a shorted capacitor of wurtzite Al0.67Sc0.33N (0001) between Pt(111) electrodes, 8 cation planes thick, ordered alloy with zigzag chains of the rarer cation, fcc Pt strained to fit the film, abrupt single-domain model, polarized from bottom to top, with one added H atom in the layer of cation plane 7 from the bottom, one per 55 Å², neutral cell, planes counted from the interface that the polarization points away from by r2SCAN+rVV10 (remark: not checked against measurements) -> Fermi-level-referenced band shift from the defect at cation plane 7 -0.64 eV, Fermi-level-referenced band shift from the defect at cation plane 8 -0.25 eV